When a near-interface Si dangling bond with two C and one N back-bonds at nitrided SiO2 on 4H-SiC(11-20) (0.6 Å into the 4H-SiC from interface 2, total charge +1, reaction: Si-H + H on an anion → bare Si + H2) is calculated with HISS + transition-state theory with a kT/h prefactor (remark: one path at one site in one model; the same calculation in HSE06 missed its lab check), the log10 of the ZPE-corrected reverse rate constant in s⁻¹ at 125 °C is 7.4 and the log10 of the ZPE-corrected reverse rate constant in s⁻¹ at 400 °C is 9.9.
When a Si DB backed by three Si atoms near the Si(001)/SiO₂ interface, interface model 3 (0.8 Å into the Si from interface 2, total charge +1, reaction: Si-H + H on an anion → bare Si + H2) is calculated with r2SCAN + transition-state theory with a kT/h prefactor (remark: one path at one site in one model; the H2 is bound to the site; the same calculation in HSE06 missed its lab check), the log10 of the ZPE-corrected reverse rate constant in s⁻¹ at 125 °C is 10.3 and the log10 of the ZPE-corrected reverse rate constant in s⁻¹ at 400 °C is 11.6.
We ran r2SCAN + transition-state theory with a kT/h prefactor on V_O defect in the interface region of a-Al₂O₃ on a-InGaZnO₄ (0.4 Å into the amorphous Al2O3 from interface 2, total charge +1, reaction: H in the O vacancy → the vacancy + H on a nearby anion) (remark: one path at one site in one model; the products have a lower arrangement; not checked against measurements) and found that its log10 of the ZPE-corrected reverse rate constant in s⁻¹ at 125 °C is 8.5 and its log10 of the ZPE-corrected reverse rate constant in s⁻¹ at 400 °C is 10.5.
We ran HSE06 + transition-state theory with a kT/h prefactor on non-defect O atom near the interface of a-InGaZnO₄ with an a-HfO₂ overlayer (0.8 Å into the amorphous HfO2 from interface 1, total charge +1, reaction: O-H → H on another O, sought towards the channel's middle) (remark: one path at one site in one model; may include a change elsewhere in the stack; the products have a lower arrangement; not checked against measurements) and found that its log10 of the ZPE-corrected reverse rate constant in s⁻¹ at 125 °C is 6.9 and its log10 of the ZPE-corrected reverse rate constant in s⁻¹ at 400 °C is 9.6.
We ran r2SCAN + transition-state theory with a kT/h prefactor on V_O defect in the interface region of a-HfO₂ on a-In₂O₃ (1.3 Å into the amorphous In2O3 from interface 1, total charge +2, reaction: H in the O vacancy + H on a nearby anion → the vacancy + H2) (remark: one path at one site in one model; not checked against measurements) and found that its log10 of the ZPE-corrected reverse rate constant in s⁻¹ at 125 °C is 11.0 and its log10 of the ZPE-corrected reverse rate constant in s⁻¹ at 400 °C is 12.0.
We ran HSE06 + transition-state theory with a kT/h prefactor on a Si dangling bond (backed by two Si and one O) near the interface of HfO2/SiO2 on Si(001) (0.5 Å into the Si from interface 4, the lower (001) face of Si against SiO2, total charge 0, reaction: Si• + H2O → Si-OH + H) (remark: one path at one site in one model; the released atom ends up bonded, not free; not checked against measurements) and found that its log10 of the ZPE-corrected reverse rate constant in s⁻¹ at 125 °C is -5.9 and its log10 of the ZPE-corrected reverse rate constant in s⁻¹ at 400 °C is 2.0.
When a Sb_2O≡Ga• centre near the interface of Al₂O₃ on Ga-terminated GaSb(001) (0.2 Å into the GaSb from interface 1, the upper cation-terminated (001) face of GaSb against Al2O3, total charge 0, reaction: Ga• + H2 → Ga-H + H) is calculated with r2SCAN + transition-state theory with a kT/h prefactor (remark: one path at one site in one model; the released atom ends up bonded, not free; the products have a lower arrangement; not checked against measurements), the log10 of the ZPE-corrected reverse rate constant in s⁻¹ at 125 °C is 3.8 and the log10 of the ZPE-corrected reverse rate constant in s⁻¹ at 400 °C is 7.8.
We ran HSE06 + transition-state theory with a kT/h prefactor on V_O defect in the interface region of a-Al₂O₃ on a-InGaZn₄O₇ (1.4 Å into the amorphous InGaZn4O7 from interface 2, total charge +1, reaction: H in the O vacancy → the vacancy + H on a nearby anion) (remark: one path at one site in one model; the products have a lower arrangement; not checked against measurements) and found that its log10 of the ZPE-corrected reverse rate constant in s⁻¹ at 125 °C is 4.2 and its log10 of the ZPE-corrected reverse rate constant in s⁻¹ at 400 °C is 8.0.
We ran HISS + transition-state theory with a kT/h prefactor on an unsaturated As bond with As, Ga and In back-bonds, one each, near the interface of Al₂O₃ on As-terminated In₀.₅Ga₀.₅As(001) (1.3 Å into the In0.5Ga0.5As from interface 1, the upper As-terminated (001) face of In0.5Ga0.5As against Al2O3, total charge 0, reaction: As-H + HF → As-F + H2) (remark: one path at one site in one model; an end point may not be fully relaxed; more than one step, with one saddle converged; not checked against measurements) and found that its log10 of the ZPE-corrected reverse rate constant in s⁻¹ at 125 °C is -3.2 and its log10 of the ZPE-corrected reverse rate constant in s⁻¹ at 400 °C is 3.6.
We ran LC-ωPBE + transition-state theory with a kT/h prefactor on a Si₂O≡Si• defect at the SiO₂/Si₀.₇₅Ge₀.₂₅(001) interface, Si₀.₇₅Ge₀.₂₅ pseudomorphic to Si (0.7 Å into the Si0.75Ge0.25 from interface 2, total charge 0, reaction: Si• + H2O → Si-OH + H) (remark: one path at one site in one model; the released atom ends up bonded, not free; an end point may not be fully relaxed; more than one step, with one saddle converged; not checked against measurements) and found that its log10 of the ZPE-corrected reverse rate constant in s⁻¹ at 125 °C is -3.8 and its log10 of the ZPE-corrected reverse rate constant in s⁻¹ at 400 °C is 3.3.